According to G0W0 with the Bethe-Salpeter equation (from r2SCAN), orthorhombic KAsO3 (Pbcm) has a computed optical bandgap at the G0W0/BSE level of 5.20 eV, a G0W0-BSE energy of the first direct exciton of 5.20 eV and a computed exciton binding energy included in the optical gap of 1.08 eV.